DFT results

substitutional Ga at the Ru site 0.2 Å below the Ru/Si-terminated (110) surface of CsCl-type RuSi / r²SCAN+rVV10 on rescaled rev-vdW-DF2 geometries (remark: the same calculation in rev-vdW-DF2 missed its lab check on pure metals) / substitution energy of Ga for Ru (Ga referenced to gas-phase GaH3 minus 3/2 H2, Ru to solid Ru): -0.16 eV / ΔE_seg (this site minus the equivalent site at 4.2 Å depth): -2.18 eV